Simulation summary

[r2SCAN+rVV10] K2AuTlO (space group P21/m): Tl 6p orbital occupancy per atom = 1.3, occupied Tl 6p band center relative to the valence band maximum = -3.15 eV, O 2p orbital occupancy per atom = 5.1, occupied O 2p band center relative to the valence band maximum = -2.03 eV